Q: What does PET-OMat-S (machine-learned potential) give for tetragonal Hf<sub>2</sub>InPd (space group P4/mmm)?
A: The V/N is 19.8 Å³/atom.

Q: What does HSE06 hybrid DFT give for InAsSSe3 (space group P1)?
A: The average electron effective mass is 0.74 mₑ.